With DFT (r2SCAN), we obtain for Mn₂Fe₃Co (space group P4mm, No. 99) a density of 7.65 g/cm³, a cohesive energy of the solid of 4.24 eV atom⁻¹ and a DOS at E_F of 0.57 per eV per atom.
Calculations on Gd₂CuSb₄ (space group P-4m2, No. 115) with r²SCAN+rVV10 yield a net magnetic moment μ of 0.00 μ_B/atom.
With DFT (PBE), we obtain for ZrCoGa (space group Pnma, No. 62) a density of 7.75 g/cm³, an energy relative to the most stable decomposition products of 26 meV/atom, a cohesive energy of the solid of 5.15 eV atom⁻¹ and a DOS at E_F of 0.71 per eV per atom.
With r²SCAN+U+rVV10, we obtain for NiSi(OH)₆ (space group R3, No. 146) a V/N of 6.8 A^3/atom.
With r²SCAN+U, we obtain for Cs₃NiO₂(SeO₃) (space group P-1, No. 2) a max. atomic moment of 0.78 μ_B, a magnetization of 0.00 T and a ferromagnetic stabilization energy relative to the lowest competing magnetic order of -5 meV per magnetic atom.
With hybrid DFT (HSE06), we obtain for Cs₂MgBr₄ (space group P2₁/m, No. 11) a theoretical minimum vertical gap between the valence and conduction bands of 5.41 eV.
Calculations on PTeO₄F (space group P-1, No. 2) with r²SCAN+D4 yield a net magnetic moment μ of 0.00 μ_B/atom.
Calculations on Ra₂FePdO₆ (space group P2/c, No. 13) (species: O2, start: crystal) with r²SCAN+U yield a first-stage gravimetric O₂ release capacity of 1.1 %.